DFT results

We ran ωB97M-V//ωB97X-D3(BJ) on the gas-phase dissociation SnCl2(py)⁻ → SnCl2⁻ + pyridine (py: pyridine) (remark: not checked against measurements) and found that its dissociation energy D_0 is 0.42 eV.